Computed values

* (2×1)-reconstructed Si(100) with each dimer atom capped by a single H compared with amorphous SiO2 bearing 4.1 OH/nm², initial uptake of tricarbonyl(trimethylenemethane)ruthenium after the inhibitor acetic acid (100 Pa; a full layer wherever it stays), precursor pressure of 10 Pa: transition-state theory on HSE06-D3(BJ)//r²SCAN+rVV10 (no better than guessing on published processes) (remark: r2SCAN+rVV10 missed its lab check on sticking probabilities; first steps on ideal surfaces, not a film's selectivity; one patch of a glass that a learned potential made; the reference surface relaxed to a lower form; the slab has a lower form; this approach missed its lab check on selectivity; uptake on H-terminated Si is rough; uptake on SiO2 may be too high) log10 uptake selectivity (rate on H-terminated Si over rate on SiO2) at 150 °C 4.4, log10 uptake selectivity (rate on H-terminated Si over rate on SiO2) at 250 °C 4.0